Calculated properties

Calculations on Fe substituting for Co (Fe_Co) in uranium cobalt oxide (UCoO₄) in #74 (1 out of 4) with PBEsol+SOC yield a net spin moment of the cell of 12.98 μB, a largest spin moment on one atom of 3.628 μB and a largest orbital moment on one atom, in size of 0.189 μB.
Calculations on As substituting for Se (As_Se) (site 1 of 2) in BPSe₄ in #16 (1 out of 32) with TM yield a net spin moment of the cell of 1 μB and a largest spin moment on one atom of 0.132 μB.
Calculations on Sn substituting for P (Sn_P) (site 1 of 2) in Cu₃P₂O₈ in #146 (1 out of 4) with DFT-r2SCAN (remark: not the ground state; doubtful) yield a net spin moment of the cell of 5 μB.
With DFT (LDA), we obtain for a Zn-on-B substitution in LiBH$_4$ phase III (1 out of 8) a net spin moment of the cell of 1 μB and a largest spin moment on one atom of 0.218 μB.